Calculated properties

r2SCAN+D3(BJ) gives Y3NbO7 in Cmcm (+2.4% biaxial strain in the (001) plane) a harmonic average of the effective mass of holes over crystal directions of 2.022 m_0, a strain-induced change in total energy of 13.12 meV atom⁻¹ and a mean in-plane normal stress in the tension-positive convention of 6.540 GPa.

GGA-PBEsol predicts that cubic AgBC₄N₄ in P4̄3m, no. 215 (remark: doubtful) has a harmonic average of the effective mass of holes over crystal directions of 3.956 m_0.

r²SCAN predicts that hexagonal SiO₂ in P6₂22, no. 180 ([0001] axis strained uniaxially by +0.8%) (remark: doubtful) has a harmonic average of the effective mass of holes over crystal directions of 2.631 m_0.

GGA-PBEsol predicts that SiSn in I-4 (-0.8% biaxial strain in the (001) plane) has a harmonic average of the effective mass of holes over crystal directions of 0.104 m_0, a strain-induced change in total energy of 1.146 meV atom⁻¹ and a mean in-plane normal stress in the tension-positive convention of -0.861 GPa.